| Compound | Symmetry | Case | Functional | Remark | Density of states within about 0.2 eV of the Fermi level [states/eV per atom] |
|---|---|---|---|---|---|
| NiO | Fm-3m | (001) surface, 12.3 Å film | DFT-PBE | doubtful | 0.945 |